| Formula | Symmetry | Functional | ΔEf [eV atom⁻¹] |
|---|---|---|---|
| trigonal ordered LiMg0.5Cd0.5Zr | P3m1 | DFT (r2SCAN) | 0.00 |